Computed values

With r²SCAN, we obtain for an O atom (bonded to 3 In and 1 Ga; to 2 In and 1 Ga without the defect; 2.46 Å from the defect) at an O vacancy (charge 0; the missing O was bonded to 1 In and 2 Ga; nearest metals Ga at 1.5 Å, In at 1.7 Å, Ga at 2.5 Å, Zn at 3.3 Å and In at 3.4 Å) in low-density a-InGaZnO4 (ρ = 5.53 g/cm³) (remark: not checked against measurements; a learned potential made the glass; with the core hole its sign may differ) an initial-state O 1s binding-energy shift (relative to its element's mean in the defect-free film) of 0.38 eV and an initial-state O 1s binding-energy shift (relative to the same atom without the defect) of 0.62 eV.